Computed values

crystal  system  functional  remark  E$_{seg}$ at the most stable site, relative to a bulk CoSi interstitial site (negative = bound) [eV]
B20 CoSi(001)/TiN(111) CSL heterointerface (N-terminated TiN) with interstitial O  1.15 nm² of interface per solute atom, surface cell ratio 6:15, relative rotation 0°, residual TiN strain 1.5% / -2.4%  DFT-r2SCAN  not checked against measurements; an idealized interface, with no sites tried inside the TiN; may not be fully relaxed; the host has moments that may be an artifact; the interface was relaxed in a higher electronic state  -3.32